First-principles data

Calculations on BeLi2Cl4 (space group No. 121) with DFT-r2SCAN yield a ρ of 1.80 g cm⁻³, a formation energy with respect to competing phases of 6 meV atom⁻¹ and a crystal binding energy relative to isolated atoms of 3.63 eV per atom.